{"formula": "Pd2Pt2S4SeTe3", "case": "two-dimensional structure", "xc": "MACE-MPA-0 (machine-learned potential)", "mixing energy relative to isostructural PdPtSe2S2 and PdPtTe2S2 sheets [meV atom⁻¹]": -1.224}